Formula; Space group; Case; Theory; Remark; Result; experimental value
Hf2MoZn2; Cmmm; (100) surface, 3.6 Å film; r2SCAN+SOC; -; DOS near E_F (about ±0.2 eV) 0.962 states/eV per atom; -
Sn₂Sr₅(001) surface; C2/c, No. 15; 12.6 Å thick film; BEEF-vdW; -; workfunction 3.21 eV; -
Co₃Ir₃NbW; Amm2, No. 38; copper substituting for iridium (site 1 of 2), substituted fraction x = 1/12; SOGGA; doubtful: it includes the strain energy of another functional's geometry; substitution energy E_sub 0.93 eV; -
At₄MgSn; C2/m, No. 12; -; r2SCAN+D3(BJ); -; average electron effective mass 0.28 m_e; -
LaIrAs2; -; (11-20) film, about 10 Å thick (on the ordered crystal's own axes); HSE; -; workfunction 3.81 eV; -
monoclinic zinc diarsenide; -; thallium substituting for zinc (site 2 of 2), x_Tl = 12.5%; TASK; -; "calculated largest gap near E_F 0.637 eV; calculated E_gap (HOMO-LUMO) 0.000 eV"; undoped ZnAs2 (P21/c): band gap = 0.9 eV (298 K)
AlBaFO₄Sr₂; I4/mcm, No. 140; yttrium substituting for strontium, substituted fraction x = 1/8; MACE-MPA-0 (machine-learned potential); -; substitution energy E_sub -0.29 eV; -
Au3AgIn5; I-4m2; (100) surface, 6.9 Å film; r²SCAN; doubtful; DOS near E_F (about ±0.2 eV) 0.352 states/eV per atom; -